Formula  System  Theory  Remark  1 − p, with p the Fuchs specularity parameter (0 for specular reflection)  Surface-scattering contribution to the resistivity–thickness product per surface, thick-film limit [μΩ cm nm]  Diffuse electron scattering cross section per defect [Å²]  Added resistivity × thickness versus the clean surface, scaled to one defect per nm² [μΩ cm nm]
fluorite-structured CoSi2(111)-Si surface with 1 O adatom/cell  cut with its top layer 0.77 Å above the next (Co) layer, 147 Å² surface cell  r2SCAN + Boltzmann transport  this method missed its lab check on pure metals  0.606  11.44  42.9  8.10